First-principles data

orthorhombic Ti3BeB4C(131) slab [Amm2, #38]
functional: r²SCAN
E_surf: 2.95 J/m²

monoclinic Si3O6At [C2/m, #12]
functional: r2SCAN+rVV10
average volume per atom: 19.5 Å^3/atom